zinc-blende ZnSe, neutral Se vacancy (VSe), 32 atoms per supercell | DFT (PBEsol) | average outward displacement of the defect's nearest neighbors -0.387 Å | maximum host-atom displacement 0.387 Å
MoCr3B4 (space group No. 38), neutral Cr vacancy (VCr) (site 2 of 2), 24 atoms per supercell | DFT (PBEsol) | average outward displacement of the defect's nearest neighbors -0.031 Å | maximum host-atom displacement 0.050 Å
WNbS3Te (space group P3m1), neutral W vacancy, 24-atom cell | PBE+D3(BJ) | average outward displacement of the defect's nearest neighbors 0.024 Å | maximum host-atom displacement 0.087 Å
AlGaN2 (space group No. 166), neutral antisite Al on the Ga sublattice (AlGa), 28 atoms per supercell | DFT (PBE) | average outward displacement of the defect's nearest neighbors -0.040 Å | maximum host-atom displacement 0.041 Å
Rh3Si2 (space group No. 164), neutral antisite Si on the Rh sublattice (SiRh) (11-fold site), 30 atoms per supercell | DFT (PBEsol) | average outward displacement of the defect's nearest neighbors -0.009 Å | maximum host-atom displacement 0.144 Å
SrSnS3 (space group No. 62), neutral Sn vacancy (VSn), 40 atoms per supercell | DFT (r2SCAN) | average outward displacement of the defect's nearest neighbors 0.222 Å | maximum host-atom displacement 1.089 Å
HfTa2C3 (space group P-3m1), neutral C vacancy (next to 6 Ta), 24-atom cell | DFT (PBEsol) | average outward displacement of the defect's nearest neighbors 0.052 Å | maximum host-atom displacement 0.052 Å
BaCaW2O8 (space group No. 82), neutral O vacancy (VO) (site 1 of 2), 24 atoms per supercell | DFT (PBEsol) | average outward displacement of the defect's nearest neighbors 0.144 Å | maximum host-atom displacement 0.257 Å